Computed values

r2SCAN+rVV10 run on SiO2(101) surface (α-cristobalite) bearing 4.9 OH/nm² as single silanols, reaction Ge-O-H* + HfCl4 → Ge-O-HfCl3* + HCl (next cycle's ligand exchange; following O-H* + GeCl4 → O-GeCl3* + HCl and then O-GeCl3* + H2O → O-GeCl2(OH)* + HCl and then O-GeCl2(OH)* + H2O → O-GeCl(OH)2* + HCl and then O-GeCl(OH)2* + H2O → O-Ge(OH)3* + HCl; the grafted Ge is bonded to one O of the surface), A = 1.63 nm² per surface cell finished: Bader charge of the reacting O atom at the transition state = -1.29 e, Bader charge of the reacting H atom at the transition state = 0.48 e, Bader charge of the reacting Hf atom at the transition state = 2.55 e, Bader charge of the reacting Cl atom at the transition state = -0.47 e
r2SCAN+rVV10 run on amorphous Al2O3 with 7.2 OH per nm², reaction O-H* + MoOCl4 → O-MoOCl3* + HCl at a full inhibitor layer of ethanol (bound by EtOH + OH* → C2H5O* + H2O; 5.4 per nm²), 1.11 nm² cell (remark: an unconfirmed saddle; one patch of a glass that a learned potential made; the slab has a lower form) finished: Bader charge of the reacting O atom at the transition state = -1.11 e, Bader charge of the reacting H atom at the transition state = 0.51 e, Bader charge of the reacting Mo atom at the transition state = 2.50 e, Bader charge of the reacting Cl atom at the transition state = -0.61 e